HSE gives hexagonal AuIn(10$\bar{1}$0) (space group No. 194) (t$_{film}$ = 3.7 Å) a workfunction of 4.0 eV.
HSE predicts that cubic LiScPdSn(110) (space group No. 216) (t$_{film}$ = 11.4 Å) (remark: doubtful) has a workfunction of 2.8 eV.
HSE predicts that MgSc3S (space group Pm-3m) has a density of states N(E) averaged over approximately E$_{F}$ ± 0.4 eV of 0.550 states/eV per atom, a G$_{Hill}$ of 52.40 GPa, a Hill Young's modulus E$_{H}$ of 127.1 GPa, an elastic tensor component C$_{11}$ of 177.8 GPa, an elastic tensor component C$_{12}$ of 21.52 GPa and an elastic tensor component C$_{44}$ of 39.90 GPa.
r²SCAN gives the $\mathrm{Tl_{In}}$ defect in tetragonal silver indium sulfide (1 out of 8) a lattice constant a of 5.903 Å, a c-axis length of 11.37 Å, a ⟨d⟩ from the doped site to its 4 NNs of 2.558 Å and a relative change in mean atomic volume of 0.568 %.
GGA-PBEsol gives tetragonal LaCo$_{2}$B$_{2}$(100) (space group No. 139) (t$_{film}$ = 7.1 Å) a density of states N(E) averaged over approximately E$_{F}$ ± 0.2 eV of 0.747 states/eV per atom.
WC gives the (100) surface of IrPdGe (space group P4/nmm) (7.7 Å film) a workfunction of 5.0 eV.
LDA predicts that Ba3Hf3As2P4 (space group P-1) has a computed band gap E$_{g}$ of 0.0 eV.
HISS gives a sheet of AsS2 (space group C2) (3 layers) a CBM depth below vacuum of 3.3 eV.